DFT results

formula; symmetry; case; method; calculated band-gap energy [eV]
SSe4Sr5(1 0 0) surface; I4/mmm, no. 139; film 8.7 angstroms in thickness; rMS-RPBEl; 2.4
Ca2HfO4(1 0 0) surface; Pbam, no. 55; film 11.4 angstroms in thickness; DFT-LDA; 2.6